| Crystal | Space group | Theory | Result |
|---|---|---|---|
| Ca3Zn4Ga2 | C2/m | r2SCAN | resistivity times mean free path along worst axis 24.8 ×10⁻¹⁶ Ω m² |
| CeRu2CP | Cmcm | r2SCAN | resistivity times mean free path along worst axis 48.7 ×10⁻¹⁶ Ω m² |
| Rh₂CuZn₆ | C2/m | r2SCAN | resistivity times mean free path along worst axis 14.2 ×10⁻¹⁶ Ω m² |
| YCo₂B₂ | I4/mmm | r2SCAN | resistivity times mean free path along worst axis 18.2 ×10⁻¹⁶ Ω m² |
| V₃Rh₂Pt₃ | Immm | r2SCAN | resistivity times mean free path along worst axis 32.3 ×10⁻¹⁶ Ω m² |
| LaPtZnGa₂ | Imm2 | r2SCAN | resistivity times mean free path along worst axis 18.6 ×10⁻¹⁶ Ω m² |
| YZrSe₃ | C2 | r²SCAN+rVV10 | resistivity times mean free path along worst axis 49.1 ×10⁻¹⁶ Ω m² |
| Ag₂CoSn₃Se₈ | R3̄m | r2SCAN | resistivity times mean free path along worst axis 130 ×10⁻¹⁶ Ω m²; spin polarisation of current 98 % |
| CaAuBi | R3m | r²SCAN+rVV10 | resistivity times mean free path along worst axis 57.4 ×10⁻¹⁶ Ω m² |
| La₅NiTe₂ | Pbam | r²SCAN+rVV10 | resistivity times mean free path along worst axis 44.9 ×10⁻¹⁶ Ω m²; spin polarisation of current 18 % |
| Ca₃Rh₂Zn₉ | Immm | r2SCAN | resistivity times mean free path along worst axis 29.3 ×10⁻¹⁶ Ω m² |
| Ti₆CuZn₅ | Cmmm | r2SCAN | resistivity times mean free path along worst axis 72.5 ×10⁻¹⁶ Ω m² |
| CrZn₁₂ | I4/mmm | r2SCAN | resistivity times mean free path along worst axis 17.9 ×10⁻¹⁶ Ω m²; spin polarisation of current -17 % |
| Tc₃P | I4̄2m | r2SCAN | resistivity times mean free path along worst axis 29.4 ×10⁻¹⁶ Ω m² |
| InSn₂Bi | I4/mmm | r²SCAN+rVV10 | resistivity times mean free path along worst axis 8.64 ×10⁻¹⁶ Ω m² |
| Eu₂CoAl₄Ge₂ | I4/mmm | r2SCAN | resistivity times mean free path along worst axis 196 ×10⁻¹⁶ Ω m² |
| Ca₃Ni₈Ga | R3m | r2SCAN | resistivity times mean free path along worst axis 36.6 ×10⁻¹⁶ Ω m²; spin polarisation of current -12 % |
| Ba₂AgSb | Amm2 | r²SCAN+rVV10 | resistivity times mean free path along worst axis 570 ×10⁻¹⁶ Ω m² |
| Mg5NiCu4 | P4/mmm | r2SCAN | resistivity times mean free path along worst axis 10.2 ×10⁻¹⁶ Ω m²; spin polarisation of current 14 % |
| rhombohedral Gd₂Fe₁₇ | - | r2SCAN | resistivity times mean free path along worst axis 24.4 ×10⁻¹⁶ Ω m²; spin polarisation of current 80 % |
| La4Ru2Zn | R-3m | r2SCAN | resistivity times mean free path along worst axis 27.0 ×10⁻¹⁶ Ω m² |
| CaSc₃Cu₈ | P3m1 | r2SCAN | resistivity times mean free path along worst axis 15.9 ×10⁻¹⁶ Ω m² |
| VCoNiPt | Pmmm | r2SCAN | resistivity times mean free path along worst axis 12.3 ×10⁻¹⁶ Ω m²; spin polarisation of current 55 % |
| Ru₂O₅ | C2/c | r2SCAN | resistivity times mean free path along worst axis 812 ×10⁻¹⁶ Ω m² |